Computed values

[PBEsol on HSE06 geometries] wurtzite AlN, Pd_Al, charge -2, spin 1/2, about Cs symmetry, nucleus: Al with 4 N at 1.82 to 1.92 Å, 3.09 Å from the atom with the most spin: quadrupole coupling constant CQ(²⁷Al) = -6.51 MHz, Voronoi spin population of the atom = 0.005 electrons
[r²SCAN on HSE06 geometries] alpha-Al2O3 (R-3c), Bi on Al's site, charge -1, spin 1/2, about C3 symmetry, nucleus: Al with 6 O at 1.85 to 2.00 Å, 4.65 Å from the atom with the most spin, mean of 3 alike: quadrupole coupling constant CQ(²⁷Al) = 2.60 MHz, Voronoi spin population of the atom = 0.003 electrons